When tetragonal ZrNiAuSi₂ (space group I-4m2) is calculated with AM05, the average volume per atom is 15.1 Å³ per atom.